With GGA-PBE, we obtain for CsLiTeO4 (I-4) a lattice constant a of 6.034 Å, a unit cell dimension c of 8.212 Å, a crystal density of 3.682 g/cm^3, a nearest-neighbor distance averaged over all atoms of 2.047 Å and a separation of the closest pair of atoms of 1.845 Å. Calculations on tetragonal RbKCd2Cl6 (P4/mmm, tetragonal) with MACE-MPA-0 (machine-learned potential) yield a volume of 29.5 Å³/atom.